Task: estimate the DFT-PBE result for the (100) surface plane of zirconium monogermanide in #62 (14.2 Å thick film).
Answer: γ_surf 2.01 J/m²

Task: estimate the DFT (r2SCAN) result for the (100) surface plane of SnHfO4 in #65 (13.5 Å thick film).
Answer: γ_surf 1.18 J/m²

Q: What does PBE+D3(BJ) give for 6R-tantalum diselenide?
A: The density of electronic states g(E) within roughly 0.2 eV on either side of the Fermi level is 0.598 states/eV per atom.

Q: What does DFT-PBEsol give for manganese at the silver position in defect pyrochlore silver antimonate (1 in every 8 substituted) (remark: doubtful: the moment doesn't fit the electron count, so bands are partly filled on this k-mesh)?
A: The net spin magnetic moment per cell is 4.949 μ_B and the max. atomic spin moment m_s is 4.511 μ_B.

Task: estimate the DFT-PBEsol result for Al5PAs4 in #119.
Answer: wavenumber of the lowest-lying optical phonon at the Brillouin zone centre (negative if imaginary) 71.65 cm⁻¹, one-third of the trace of the high-frequency dielectric tensor 9.323 and n_avg (long-wavelength limit, mean over directions) 3.053

Task: estimate the DFT-PBE result for IrPt in #123.
Answer: density of electronic states g(E) within roughly 0.4 eV on either side of the Fermi level 1.287 states/eV per atom

Q: What does PET-MAD-S 1.6 (machine-learned potential) give for the (10-11) surface of hcp Al in P63/mmc (10.9 Å film)?
A: The γ_surf is 0.95 J/m².
Measurements on Al (fcc, Fm-3m) find a mean surface energy of 1.169 J/m² (polycrystal, ultrasonic measurement).

Task: estimate the DFT-PBE result for the (11-20) surface plane of MnZnTe2 in #160 (4.3 Å thick film) (remark: not the ground state).
Answer: max. atomic spin moment m_s 4.548 μ_B

Task: estimate the DFT (LDA) result for In substituting for Cd in rock-salt CdS in Fm-3m (1 in 16) (remark: doubtful).
Answer: substitutional energy -0.36 eV

Task: estimate the DFT-PBE result for iron at the gallium position in gallium(III) arsenide in #156 (1 in every 18 substituted) (remark: doubtful).
Answer: substitutional energy 1.69 eV

Q: What does DFT-PBEsol give for Si2Ge5C in P-42m?
A: The calculated band gap is 0.00 eV.

Task: estimate the DFT (r2SCAN) result for a neutral C vacancy in Si5C in I-4m2 (54-atom cell).
Answer: density of electronic states g(E) within roughly 0.4 eV on either side of the Fermi level 0.107 states/eV per atom